Calculated properties

[r2SCAN on HSE06 geometries] h-BN (P63/mmc), vacancy of B next to a vacancy of N, at the measured lattice, charge -1, spin 1/2, about C2v symmetry, nucleus: B with 3 N at 1.44 to 1.47 Å, 2.87 Å from the atom with the most spin, mean of 2 alike (remark: in a test radical the isotropic part was over 25% off the all-electron value): a_iso(¹¹B) = -1.81 MHz, A_dip(¹¹B) (A∥ = A_iso + 2A_dip) = 0.72 MHz